First-principles data

compound & symmetry & functional & result \\
\hline
SnSi$_2$As$_4$ & #111 & r2SCAN & average Bader volume of Sn 24.4 Å³; average Bader volume of Si 16.0 Å³; average Bader volume of As 27.7 Å³ \\
Rb$_3$K$_4$AgBr$_8$ & #12 & r2SCAN+rVV10 & average Bader volume of Rb 28.2 Å³; average Bader volume of K 22.3 Å³; average Bader volume of Ag 24.1 Å³; average Bader volume of Br 45.4 Å³ \\
Ca$_2$Rh$_2$In & #15 & r2SCAN & average Bader volume of Ca 14.5 Å³; average Bader volume of Rh 28.3 Å³; average Bader volume of In 25.6 Å³ \\
Hf$_2$ZrIn$_3$ & #65 & r2SCAN & average Bader volume of Hf 18.8 Å³; average Bader volume of Zr 18.0 Å³; average Bader volume of In 24.6 Å³ \\